hexagonal tungsten carbide (WC) in #187, WC-type phase, hydrostatically compressed to 4 GPa, then stretched along [0001], other stresses kept at their preload values, stress and strain measured from the preloaded state by r²SCAN (remark: past the first instability in r2SCAN) → volume change (at 15% tensile strain) 10.0 %, volume change (at 17.5% tensile strain) 11.8 %, volume change (at 20% tensile strain) 13.4 %, volume change (at 22.5% tensile strain) 14.7 %, volume change (at 25% tensile strain) 16.0 %, volume change (at 27.5% tensile strain) 17.3 %
tetragonal titanium aluminide (TiAl) in #123, L1₀ structure, [100] tensile loading, all other stress components relaxed by r²SCAN (remark: run without spin, though a magnetic state lies lower at the highest stress; past the first instability in r2SCAN) → volume change (at 15% tensile strain) 6.0 %, volume change (at 17.5% tensile strain) 6.5 %
cubic scandium nitride (ScN) in #225, under uniaxial tension along [100], all other stress components relaxed by r²SCAN (remark: past the first instability in r2SCAN) → volume change (at 20% tensile strain) 13.5 %, volume change (at 22.5% tensile strain) 15.3 %, volume change (at 25% tensile strain) 17.3 %
cubic aluminum antimonide (AlSb) in #216, fully relaxed (111)[-1-12] shear deformation by r²SCAN → volume change (at 21% shear strain) -0.6 %, volume change (at 24.5% shear strain) -0.7 %, volume change (at 28% shear strain) -0.9 %, volume change (at 31.5% shear strain) -1.4 %
trigonal Ni-Al compound Ni2Al3 in #164, D5₁₃ lattice, sheared in [-12-10] on (0001) with the cell free to relax all other stresses by r²SCAN (remark: the indices depend on the axes' setting, which may be turned 180° about c from the usual one) → volume change (at 19.2% shear strain) 1.5 %, volume change (at 20.1% shear strain) 1.5 %, volume change (at 21% shear strain) 1.4 %
Ru in Fm-3m, under a constant hydrostatic tension of 2 GPa, in tension along [100], other stresses relaxed, stress and strain counted from the hydrostatic state by r²SCAN → volume change (at 1% tensile strain) 0.4 %, volume change (at 2.5% tensile strain) 0.9 %, volume change (at 5% tensile strain) 2.0 %